Computed values

r²SCAN+rVV10 gives cubic CsH (100) deposited on rhombohedral IrF₃ (10-11) a W_sep of 2.10 J/m^2, a minimum distance across the interface d_min of 1.57 angstrom and an interfacial dipole shift of -4.05 eV.

r²SCAN with HSE06 band edges predicts that a crystalline NbWC₂/ZrO₂ stack, interfacial oxygen 7 nm⁻² (remark: a learned potential made the glass; doubtful) has a p-SBH of 3.693 eV.

r²SCAN+rVV10 gives P6/mmm TiB2(0001) on P63/mmc Mo2GaC(0001) a W_sep of 6.89 J/m^2, a minimum distance across the interface d_min of 2.40 angstrom and a contact potential across the interface of 1.46 eV.

r²SCAN+rVV10 with HSE06 band edges gives cubic Cu₂O (110) on a cubic InAs (110) substrate a valence band lineup (Cu₂O measured from InAs) of -0.31 eV and a conduction band lineup (Cu₂O measured from InAs) of 1.35 eV.

r²SCAN+rVV10 with HSE06 band edges gives cubic CaS (100) on a tetragonal TaBO₄ (110) substrate a valence band lineup (CaS measured from TaBO₄) of 2.73 eV and a conduction band lineup (CaS measured from TaBO₄) of 0.83 eV.

r²SCAN with HSE06 band edges predicts that a ZrNi₂Si₂/4H-SiC (000-1) stack (remark: this method failed its lab check) has an n-SBH of 2.00 eV and a p-SBH of 1.13 eV.

r²SCAN+rVV10 predicts that Ir (111)/B-ended TiB₂ (0001) (aluminium diboride type) has a W_sep of 4.80 J/m^2, a min(W_sep, 2γ_metal) of 4.80 J/m^2, an equilibrium wetting angle θ_eq of 49 degrees and an interface distance d_int of 1.87 angstrom.

a dielectric-dependent hybrid with spin–orbit coupling predicts that the KTaO₃/PbGe₀.₇₅Hf₀.₂₅O₃ heterojunction, coherently strained to (001)-oriented KTaO₃ (remark: this method failed a lab check: barrier for electrons) has a conduction band lineup (PbGe0.75Hf0.25O3 measured from KTaO3) of 0.021 eV.